Computed values

InGeTe3 (P21/m)
functional: r2SCAN+D3(BJ)+SOC
electronic DOS in a window of about ±0.2 eV centered on the Fermi energy: 0.337 states/eV per atom

Nb4B2SnS (P-6m2)
functional: MS-B86bl
electronic DOS in a window of about ±0.2 eV centered on the Fermi energy: 0.383 states/eV per atom

(001)-oriented Pt5P2 surface (C2/c), film 11.0 angstroms in thickness
functional: HSE06
electronic DOS in a window of about ±0.2 eV centered on the Fermi energy: 0.348 states/eV per atom

ScTiNi2 (P4/mmm)
functional: r2SCAN
electronic DOS in a window of about ±0.2 eV centered on the Fermi energy: 0.884 states/eV per atom
mean carrier speed at the Fermi energy: 3.542 10⁵ m/s

Ca8Rh (Fm-3m)
functional: LDA
remark: doubtful
electronic DOS in a window of about ±0.2 eV centered on the Fermi energy: 0.795 states/eV per atom

Cr2CoGe (F-43m)
functional: r2SCAN
electronic DOS in a window of about ±0.2 eV centered on the Fermi energy: 0.541 states/eV per atom
mean carrier speed at the Fermi energy: 1.832 10⁵ m/s
spin polarisation near the Fermi level: 99.14 %
largest on-site spin moment: 3.170 μ_B

IrZn2Ge, film, in (0001) orientation,, ~8 Å thick, indexed on the ordered crystal's axes, outermost Zn replaced by Cu
functional: HSE06
electronic DOS in a window of about ±0.2 eV centered on the Fermi energy: 0.397 states/eV per atom

YFeSi (P4/nmm)
functional: BEEF-vdW
electronic DOS in a window of about ±0.2 eV centered on the Fermi energy: 0.931 states/eV per atom

(110)-oriented AgIn4 surface (I4/mmm), film 9.3 angstroms in thickness
functional: LDA
remark: doubtful
electronic DOS in a window of about ±0.2 eV centered on the Fermi energy: 0.485 states/eV per atom

LaN2 (Fm-3m), (110) surface, 8.1 Å film
functional: LDA
electronic DOS in a window of about ±0.2 eV centered on the Fermi energy: 0.654 states/eV per atom

AgInSn (R3m)
functional: HSE12s
electronic DOS in a window of about ±0.2 eV centered on the Fermi energy: 0.390 states/eV per atom
mean carrier speed at the Fermi energy: 10.29 10⁵ m/s

(11-20)-oriented Ti3NiS6 surface (R-3), film 11.5 angstroms in thickness
functional: r2SCAN
electronic DOS in a window of about ±0.2 eV centered on the Fermi energy: 0.378 states/eV per atom

(10-10)-oriented MgRh3In2 surface (P-3m1), film 15.5 angstroms in thickness
functional: MS-PBEl
electronic DOS in a window of about ±0.2 eV centered on the Fermi energy: 0.398 states/eV per atom

Ag2TcBr6 (R-3), ultrathin sheet, 2-layer-thick film
functional: rVV10
electronic DOS in a window of about ±0.2 eV centered on the Fermi energy: 1.137 states/eV per atom

HfMoSn3Se10 (Cm), sheet, 2 layers
functional: r2SCAN+rVV10
electronic DOS in a window of about ±0.2 eV centered on the Fermi energy: 0.267 states/eV per atom

RhNiCuZn (F-43m), (110) surface, 6.1 Å film
functional: vdW-DF-cx
electronic DOS in a window of about ±0.2 eV centered on the Fermi energy: 1.411 states/eV per atom

(10-11)-oriented Cr2Pd2C surface (R-3m), film 4.8 angstroms in thickness
functional: HSE06
electronic DOS in a window of about ±0.2 eV centered on the Fermi energy: 0.311 states/eV per atom
spin polarisation near the Fermi level: 69.23 %
largest on-site spin moment: 3.098 μ_B

(001)-oriented Ag2Te3 surface (Immm), film 5.0 angstroms in thickness
functional: r2SCAN+SOC
electronic DOS in a window of about ±0.2 eV centered on the Fermi energy: 0.709 states/eV per atom

(001)-oriented SrAu3Sn2 surface (C2/m), film 13.2 angstroms in thickness
functional: PBEsol
electronic DOS in a window of about ±0.2 eV centered on the Fermi energy: 0.323 states/eV per atom

Pt2ZnGa2 (P4/mbm), (100) surface, 10.4 Å film
functional: r2SCAN+SOC
electronic DOS in a window of about ±0.2 eV centered on the Fermi energy: 0.431 states/eV per atom

IrRhZnSn (F-43m), (110) surface, 11.0 Å film
functional: LDA
electronic DOS in a window of about ±0.2 eV centered on the Fermi energy: 0.474 states/eV per atom

Au2Cu2SnBi (I4mm)
functional: HSE06
electronic DOS in a window of about ±0.2 eV centered on the Fermi energy: 0.261 states/eV per atom

(100)-oriented Rh5Ge2Si surface (Pbam), film 8.1 angstroms in thickness
functional: rev-vdW-DF2
electronic DOS in a window of about ±0.2 eV centered on the Fermi energy: 0.812 states/eV per atom

Sr2Ag (C2/m), (001) surface, 22.5 Å film
functional: r2SCAN
electronic DOS in a window of about ±0.2 eV centered on the Fermi energy: 0.807 states/eV per atom